First-principles data

Crystal, System, Theory, Remark, Result
4H polytype of SiC (P6₃mc) with manganese substituted for 6.25% of its silicon atoms (3.0×10²¹ dopants per cm³), "charge-neutral periodic doping, quasicubic site bonded to 4 carbon atoms, cell fixed to the undoped r2SCAN lattice, dopant site symmetry 3m, no spin-orbit interaction", DFT-r2SCAN, "not checked against measurements; another form is close in energy, and other methods may prefer it; one dopant per cell can't show mixed charge states", number of free charge carriers in the host bands per impurity atom 0.00
P63mc AlN containing 1.3×10²¹ cm⁻³ of Tl_Al substitutional defects (2.78% of Al sites), "without spin-orbit coupling, periodic arrangement of neutral dopant atoms, undoped bulk r2SCAN cell dimensions", HSE06 on r²SCAN geometries, not checked against measurements, number of free charge carriers in the host bands per impurity atom 0.00; theoretical bandgap of the undoped material 5.582 eV; theoretical minimum filled-to-empty band gap E_gap of the doped material across the Brillouin-zone sampling points 4.904 eV
4H-SiC (space group P6₃mc) with 1.56% of the C atoms replaced by S (7.6×10²⁰ cm⁻³), "periodic array of neutral dopants, hexagonal site beside 4 Si, at the undoped r2SCAN lattice, site symmetry m, no SOC", TASK on r²SCAN geometries, "not checked against measurements; another form is close in energy, and other methods may prefer it; one dopant per cell can't show mixed charge states", number of free charge carriers in the host bands per impurity atom 0.00
"Te-substituted 2H-WSe2 (P63/mmc, 6.25% of the Se sublattice, 2.0×10²¹ dopants/cm³)", "bulk layered compound, periodic impurities in the neutral charge state, lattice vectors from r2SCAN+rVV10 before doping, SOC off", r²SCAN on r²SCAN+rVV10 geometries, not checked against measurements, number of free charge carriers in the host bands per impurity atom 0.00